First-principles data

compound & space group & system & theory & remark & result \\
\hline
In3Al2P4Sb (11-20) & R3m, rhombohedral & 8.3 Å thick & LDA & doubtful: it includes the strain energy of another functional's geometry & γ_surf 0.74 J m-2 \\
LaNiGe3 (100) & I4mm, tetragonal & 8.7 Å thick & PBEsol & - & γ_surf 0.98 J m-2 \\
TiMoSe4 & Cm, monoclinic & neutral selenium-on-molybdenum antisite defect, 36 atoms/cell & HSE12s & - & mean density of states in a window of roughly ±0.4 eV centred on EF 0.244 states/eV per atom \\
Rb3NaBe2F8 & P-3m1, trigonal & neutral fluorine monovacancy (5-fold site), 28-atom cell, μi = μi(pure element) & HSE06 & doubtful: it includes the strain energy of another functional's geometry & E_f 7.03 eV \\
Sr2MgBi2 (110) & Cmc2_1, orthorhombic & 14.1 Å thick & HSE06 & - & calculated Eg (direct) 0.837 eV \\
Ca6Ag16N & Im-3m, cubic & neutral calcium self-interstitial, 46 atoms/cell & r2SCAN & doubtful: the result may have an error that comes from the set-up or the analysis & maximum host-atom displacement 2.289 Å \\
CoNiCu & P4mm & (110) surface, 6.9 Å film & r2SCAN & - & WF 4.55 eV \\
Zr4CoPd (101) & P4/mcc, tetragonal & 8.2 Å thick & LDA & - & WF 3.21 eV \\
anti-Ruddlesden–Popper Ca4Bi2O & - & nitrogen at the oxygen position, 1/5 substitution & SevenNet-0 (machine-learned potential) & - & substitution energy 3.69 eV \\
HfPd14Al & P4/mmm, tetragonal & neutral palladium monovacancy (site 2 of 5), 32 atoms/cell & PBEsol & - & mean density of states in a window of roughly ±0.4 eV centred on EF 1.009 states/eV per atom \\
BaRuO4 & I4_1/a, tetragonal & - & LAK & not the ground state & net spin moment 0.33 μB per atom \\
Cs2NiBr5 (100) & I4mm, tetragonal & 15.0 Å thick & PBEsol & - & largest on-site spin moment 0.655 μ_B \\
CdAtCl & C2, monoclinic & - & WC & doubtful: it includes the strain energy of another functional's geometry & E_mix (ref. CdAt2 and CdCl2, both I-42d) 4.28 meV per atom \\
Zr2TiS4Se2 & Cm, monoclinic & 2D sheet, 1-layer-thick film & LDA & - & calculated Eg (direct) 0.526 eV \\
Cu2SnP2 & P-3m1, trigonal & - & PBEsol & - & ΔHf -0.04 eV per atom \\
tetragonal SrCuO2 & - & bismuth at the copper position, 1/8 substitution & HSE06 & doubtful: the cell isn't fully relaxed & substitution energy 0.02 eV \\
HfPdGe & P31m, trigonal & bismuth at the germanium position (next to 6 Hf and 3 Pd), 1/9 substitution & optPBE-vdW & doubtful: it includes the strain energy of another functional's geometry & substitution energy 2.03 eV \\
Ag2CdGeSeTe3 (010) & Cm, monoclinic & 13.3 Å thick & HSEsol & - & valence band maximum below the vacuum level 5.63 eV \\
SrAl & - & (10-10) film, about 12 Å thick, with Zn for the outermost Al & HSE06 & - & WF 2.66 eV \\
Rb2HOCl (010) & P2_1/m, monoclinic & 8.8 Å thick & HSE06 & - & calculated Eg (direct) 4.670 eV \\
SrH12O6Cl2 & P321, trigonal & selenium at the chlorine position, 1/4 substitution & r2SCAN & - & substitution energy 3.08 eV \\
CaY2In9 & P4/mmm, tetragonal & magnesium at the indium position (site 1 of 4), 1/18 substitution & HSE06 & - & substitution energy 0.00 eV \\
Hg8S6TeSe & Cm, monoclinic & - & PET-MAD-S 1.6 (machine-learned potential) & - & cell volume per atom 27.7 Å³/atom \\
Hf6In2S & Fm-3m & Sn substituting for In, 1 in 8 & PBEsol & - & calculated ε(lowest unoccupied) − ε(highest occupied) 0.000 eV \\
RuCuO4 & Pnc2, orthorhombic & neutral copper-on-ruthenium antisite defect, 24 atoms/cell & HSE06 & - & mean density of states in a window of roughly ±0.4 eV centred on EF 0.370 states/eV per atom \\
TiRh4ZnInGa & I-4m2, tetragonal & - & r2SCAN & - & ΔHf -0.71 eV per atom \\
Ge2Si & C2221 & neutral Ge vacancy (site 1 of 3), 24-atom cell & PBEsol & - & calculated ε(lowest unoccupied) − ε(highest occupied) 0.000 eV \\
CrPd3Au & C2/c & (110) surface, 8.6 Å film & r2SCAN+rVV10 & not the ground state & mean density of states in a window of roughly ±0.2 eV centred on EF 0.857 states/eV per atom; spin polarization near the Fermi level 60.46 %; largest on-site spin moment 3.743 μ_B \\
In4S2Se3Te & - & neutral Te-on-S antisite (site 1 of 2) in a sheet, 20-atom cell & HLE16 & doubtful & valence band maximum below the vacuum level 7.23 eV \\
Ge3Si7C2 & P3m1 & neutral Ge vacancy (next to 4 Si), 48-atom cell & HSE06 & - & mean density of states in a window of roughly ±0.4 eV centred on EF 0.123 states/eV per atom \\
Mg2GeSiO6 & P21/c & - & SevenNet-l3i5+D3(BJ) (machine-learned potential) & - & wavenumber of the lowest-lying optical phonon at the Brillouin zone centre (negative if imaginary) 115.1 cm^-1 \\
Ba2Sr3SnS6 & C2, monoclinic & - & LDA & doubtful: it includes the strain energy of another functional's geometry & ΔHf -2.09 eV per atom \\